Crystal  Method  Remark  D_0 [eV]
removal of one bromine atom from an isolated GeF₂Br molecule to leave GeF₂  PBE0-D3(BJ)//ωB97X-D3(BJ)  not checked against measurements  1.23
the gas-phase dissociation HfCpCl2 → HfCl2 + Cp  PBE0-D3(BJ)//ωB97X-D3(BJ)  not checked against measurements  4.69